First-principles data

Task: estimate the r2SCAN result for orthorhombic ordered In₀.₂₅Ga₀.₇₅P₀.₂₅Sb₀.₇₅ (Pmm2).
Answer: volume 28 Å³/atom

Task: estimate the r2SCAN result for orthorhombic GaIr₂YCa (Imm2).
Answer: lattice constant a 4.041 Å, lattice constant b 5.768 Å, lattice constant c 8.648 Å, density 9.606 g/cm³, mean distance to the nearest neighbour 2.717 Å and shortest distance from Ir to its first shell of neighbours 2.550 Å